Calculations on Si on La's site next to interstitial O in hexagonal La2O3 (space group P-3m1) (charge +2, spin 1/2, about Cs symmetry, nucleus: La with 8 O at 2.31 to 3.20 Å, 2.59 Å from the atom with the most spin, mean of 2 alike) with r²SCAN on HSE06 geometries (remark: the isotropic part lacks core polarization) yield an A_iso(¹³⁹La) of -5.86 MHz and a ¹³⁹La dipolar hyperfine term A_dip (A∥ = A_iso + 2A_dip) of 3.14 MHz.